DFT results

r2SCAN shifted to the HSE06 gap run on MgMo3S4 (P-1) finished: calculated onset energy in excess of the band gap Eg = 0.20 eV, direct optical absorption onset E_onset at 10 μm⁻¹ = 2.33 eV, direct-transition absorption coefficient α(589 nm) = 1.6 per μm, ideal PCE at 0.5 μm absorber thickness (direct transitions only) = 19.2 %
r2SCAN+rVV10 shifted to the HSE06 gap run on Tl3USn2Se6 (C2/m) finished: calculated onset energy in excess of the band gap Eg = 0.15 eV, direct optical absorption onset E_onset at 10 μm⁻¹ = 2.16 eV, direct-transition absorption coefficient α(589 nm) = 9.2 per μm, ideal PCE at 0.5 μm absorber thickness (direct transitions only) = 28.3 %
r2SCAN+U shifted to the HSE06 gap run on CeMn(PO4)2 (P-3m1) finished: calculated onset energy in excess of the band gap Eg = 0.04 eV, direct optical absorption onset E_onset at 10 μm⁻¹ = 1.20 eV, direct-transition absorption coefficient α(589 nm) = 0.00 per μm, ideal PCE at 0.5 μm absorber thickness (direct transitions only) = 26.8 %
r2SCAN shifted to the HSE06 gap run on Bi2ZnPtO6 (P21/c) finished: calculated onset energy in excess of the band gap Eg = 0.14 eV, direct optical absorption onset E_onset at 10 μm⁻¹ = 3.11 eV, direct-transition absorption coefficient α(589 nm) = 0.00 per μm, ideal PCE at 0.5 μm absorber thickness (direct transitions only) = 10.8 %
r2SCAN+rVV10 shifted to the HSE06 gap run on rhodium tribromide (RhBr3) (P-31c) finished: calculated onset energy in excess of the band gap Eg = 0.11 eV, direct optical absorption onset E_onset at 10 μm⁻¹ = 2.79 eV, direct-transition absorption coefficient α(589 nm) = 0.00 per μm, ideal PCE at 0.5 μm absorber thickness (direct transitions only) = 8.8 %
r2SCAN+rVV10 shifted to the HSE06 gap run on C14H8CuN6O2 (P-1) finished: calculated onset energy in excess of the band gap Eg = 0.79 eV, direct optical absorption onset E_onset at 10 μm⁻¹ = 3.48 eV, direct-transition absorption coefficient α(589 nm) = 0.00 per μm, ideal PCE at 0.5 μm absorber thickness (direct transitions only) = 4.2 %
r2SCAN shifted to the HSE06 gap run on CsPuSbO6 (Imma) finished: calculated onset energy in excess of the band gap Eg = 0.33 eV, direct optical absorption onset E_onset at 10 μm⁻¹ = 3.32 eV, direct-transition absorption coefficient α(589 nm) = 0.00 per μm, ideal PCE at 0.5 μm absorber thickness (direct transitions only) = 5.1 %
r2SCAN shifted to the HSE06 gap run on RbAg2AsO4 (I-42m) finished: calculated onset energy in excess of the band gap Eg = 0.88 eV, direct optical absorption onset E_onset at 10 μm⁻¹ = 4.70 eV, direct-transition absorption coefficient α(589 nm) = 0.00 per μm, ideal PCE at 0.5 μm absorber thickness (direct transitions only) = 3.4 %
r2SCAN shifted to the HSE06 gap run on Ba2EuB6O12 (R-3) finished: calculated onset energy in excess of the band gap Eg = 0.90 eV, direct optical absorption onset E_onset at 10 μm⁻¹ = 8.95 eV, direct-transition absorption coefficient α(589 nm) = 0.00 per μm, ideal PCE at 0.5 μm absorber thickness (direct transitions only) = 6.4 %
r2SCAN+rVV10 shifted to the HSE06 gap run on Sr3Mg2Cu2Sb4 (P-3m1) finished: calculated onset energy in excess of the band gap Eg = 0.95 eV, direct optical absorption onset E_onset at 10 μm⁻¹ = 2.42 eV, direct-transition absorption coefficient α(589 nm) = 6.5 per μm, ideal PCE at 0.5 μm absorber thickness (direct transitions only) = 9.2 %
r2SCAN shifted to the HSE06 gap run on RbCrS2 (R-3m) finished: calculated onset energy in excess of the band gap Eg = 0.36 eV, direct optical absorption onset E_onset at 10 μm⁻¹ = 2.99 eV, direct-transition absorption coefficient α(589 nm) = 0.00 per μm, ideal PCE at 0.5 μm absorber thickness (direct transitions only) = 5.8 %
r2SCAN+rVV10 shifted to the HSE06 gap run on Tl2O2BrCl (Pmm2) finished: calculated onset energy in excess of the band gap Eg = 0.37 eV, direct optical absorption onset E_onset at 10 μm⁻¹ = 2.78 eV, direct-transition absorption coefficient α(589 nm) = 1.2 per μm, ideal PCE at 0.5 μm absorber thickness (direct transitions only) = 17.8 %
r2SCAN+U shifted to the HSE06 gap run on Na3CoPd3O8 (C2/m) finished: calculated onset energy in excess of the band gap Eg = 0.17 eV, direct optical absorption onset E_onset at 10 μm⁻¹ = 2.28 eV, direct-transition absorption coefficient α(589 nm) = 7.9 per μm, ideal PCE at 0.5 μm absorber thickness (direct transitions only) = 24.7 %
r2SCAN+rVV10 shifted to the HSE06 gap run on Ca5GaCl5 (C2/m) finished: calculated onset energy in excess of the band gap Eg = 0.22 eV, direct optical absorption onset E_onset at 10 μm⁻¹ = 1.47 eV, direct-transition absorption coefficient α(589 nm) = 27 per μm, ideal PCE at 0.5 μm absorber thickness (direct transitions only) = 25.9 %
r2SCAN+U shifted to the HSE06 gap run on CuCr2O6 (P-1) finished: calculated onset energy in excess of the band gap Eg = 0.12 eV, direct optical absorption onset E_onset at 10 μm⁻¹ = 2.39 eV, direct-transition absorption coefficient α(589 nm) = 0.00 per μm, ideal PCE at 0.5 μm absorber thickness (direct transitions only) = 15.3 %
r2SCAN+rVV10 shifted to the HSE06 gap run on CePtCl6 (C2/m) finished: calculated onset energy in excess of the band gap Eg = 0.06 eV, direct optical absorption onset E_onset at 10 μm⁻¹ = 2.49 eV, direct-transition absorption coefficient α(589 nm) = 1.2 per μm, ideal PCE at 0.5 μm absorber thickness (direct transitions only) = 19.6 %
r2SCAN+U+rVV10 shifted to the HSE06 gap run on RbCoBr4 (I41/amd) finished: calculated onset energy in excess of the band gap Eg = 0.01 eV, direct optical absorption onset E_onset at 10 μm⁻¹ = 2.26 eV, direct-transition absorption coefficient α(589 nm) = 0.00 per μm, ideal PCE at 0.5 μm absorber thickness (direct transitions only) = 17.1 %
r2SCAN+U+rVV10 shifted to the HSE06 gap run on VCl2F (C2/m) finished: calculated onset energy in excess of the band gap Eg = 0.00 eV, direct optical absorption onset E_onset at 10 μm⁻¹ = 2.75 eV, direct-transition absorption coefficient α(589 nm) = 0.00 per μm, ideal PCE at 0.5 μm absorber thickness (direct transitions only) = 6.0 %
r2SCAN+U shifted to the HSE06 gap run on Ba4Fe2WMoO12 (C2) finished: calculated onset energy in excess of the band gap Eg = 0.19 eV, direct optical absorption onset E_onset at 10 μm⁻¹ = 1.92 eV, direct-transition absorption coefficient α(589 nm) = 15 per μm, ideal PCE at 0.5 μm absorber thickness (direct transitions only) = 18.6 %
r2SCAN shifted to the HSE06 gap run on uranyl bromide (UO2Br2) (Pnma) finished: calculated onset energy in excess of the band gap Eg = 0.04 eV, direct optical absorption onset E_onset at 10 μm⁻¹ = 2.76 eV, direct-transition absorption coefficient α(589 nm) = 0.00 per μm, ideal PCE at 0.5 μm absorber thickness (direct transitions only) = 9.0 %
r2SCAN shifted to the HSE06 gap run on LiBiPd2O4 (P4/nmm) finished: calculated onset energy in excess of the band gap Eg = 0.58 eV, direct optical absorption onset E_onset at 10 μm⁻¹ = 2.90 eV, direct-transition absorption coefficient α(589 nm) = 0.00 per μm, ideal PCE at 0.5 μm absorber thickness (direct transitions only) = 11.8 %
r2SCAN+U shifted to the HSE06 gap run on SrLaVO4 (Cc) finished: calculated onset energy in excess of the band gap Eg = 0.09 eV, direct optical absorption onset E_onset at 10 μm⁻¹ = 2.76 eV, direct-transition absorption coefficient α(589 nm) = 0.00 per μm, ideal PCE at 0.5 μm absorber thickness (direct transitions only) = 7.0 %
r2SCAN+rVV10 shifted to the HSE06 gap run on Cs2BaNp2S7 (I4/mmm) finished: calculated onset energy in excess of the band gap Eg = 0.00 eV, direct optical absorption onset E_onset at 10 μm⁻¹ = 1.42 eV, direct-transition absorption coefficient α(589 nm) = 14 per μm, ideal PCE at 0.5 μm absorber thickness (direct transitions only) = 32.8 %
r2SCAN+rVV10 shifted to the HSE06 gap run on C9H9N3O6RbS2V (P-1) finished: calculated onset energy in excess of the band gap Eg = 0.04 eV, direct optical absorption onset E_onset at 10 μm⁻¹ = 2.85 eV, direct-transition absorption coefficient α(589 nm) = 0.00 per μm, ideal PCE at 0.5 μm absorber thickness (direct transitions only) = 8.1 %